Calculated properties

Q: What does HSE06 give for a neutral tungsten-site vacancy (VW) (next to 6 Te) in MoW2Se2Te4 [P3m1] (relative to the pure elements, supercell of 36 atoms) (remark: doubtful: it includes the strain energy of another functional's geometry)?
A: The defect formation enthalpy ΔHf is 2.92 eV.

Q: What does r²SCAN give for a neutral Zn-on-Te antisite (site 3 of 3) in Cd7ZnSe5Te3 [Pm] (32-atom cell, from the pure elements)?
A: The defect formation enthalpy ΔHf is 3.14 eV.

Task: estimate the r²SCAN+D3(BJ)-ATM result for a neutral S vacancy (site 1 of 2) in Y8SiSe3S4 [R-3m] (32-atom cell, from the pure elements).
Answer: defect formation enthalpy ΔHf 4.81 eV

Q: What does PBEsol give for a neutral tungsten-on-molybdenum antisite (WMo) (site 2 of 5) in W-Mo compound WMo11 [Immm] (supercell size: 24 atoms, chemical potential limit: Mo-rich)?
A: The defect formation enthalpy ΔHf is 0.06 eV.